First-principles data

BaCaGa4P4 (P-3m1); r²SCAN (remark: doubtful: it includes the strain energy of another functional's geometry); E_f -0.77 eV/atom